First-principles data

InCa2O3F [P4/nmm, No. 129]; optB86b-vdW; hole mass (harmonic mean over directions): 0.838 m_e